DFT results

At the HSE level, PdAgZnIn (F-43m, #216) shows a mean atomic volume of 16.8 A^3/atom. At the GGA-PBEsol level, Sr2HfSe4 (Pbam, #55) shows a mean atomic volume of 27.3 A^3/atom. At the r²SCAN+rVV10 level, Sn4S3Se3Te2 (P3m1) shows a mean atomic volume of 26.3 A^3/atom. At the PET-MAD-S 1.6 (machine-learned potential) level, InGa2AlAs4 (Amm2, #38) shows a mean atomic volume of 24.2 A^3/atom.